DFT results

* ordered TiSe1.5S0.5, 2D form, in-plane εxx = εyy = +1.5%: GFN1-xTB (tight binding) energy relative to the unstrained cell 2.805 meV/atom, mean in-plane stress, positive in tension 0.907 N/m
* ZnInAlO4 (space group Imma), +3.38% [100]/[001] shear strain: r2SCAN energy relative to the unstrained cell 4.244 meV/atom, shear stress 3.630 GPa
* Nb2O5 (space group Pbam), +1% uniaxial strain along [010]: CHGNet 0.3.0 (machine-learned potential) (remark: doubtful: it relaxed to a cell whose proportions differ from the given one's by over 8%) energy relative to the unstrained cell 0.075 meV/atom, uniaxial stress, positive in tension 0.138 GPa
* VWO5 (space group Pmm2), biaxial ε∥ = +3%, (001) plane: PET-OMat-S (machine-learned potential) energy relative to the unstrained cell 27.80 meV/atom, mean in-plane stress, positive in tension 10.37 GPa